Calculated properties

formula & case & method & remark & segregation energy, 6th atomic layer → first (top) atomic layer (negative = favourable) [eV] & E$_{seg}$ (layer 6 → layer 2), negative if favorable [eV] & subsurface segregation energy from layer 6 to layer 3, negative if favored [eV] & segregation energy from layer 6 to layer 4, negative if favorable [eV] \\
\hline
clean InP (110) facet & neutral N atom on P's site, 1.47 nm² surface cell & RPBE//r²SCAN+rVV10 & r2SCAN+rVV10 missed its lab check & 0.06 & -0.17 & 0.09 & -0.02 \\